We ran PBEsol on Sr$_4$N$_2$BrI (R$\bar{3}$m) and found that its average volume per atom is 24.9 Å³ per atom.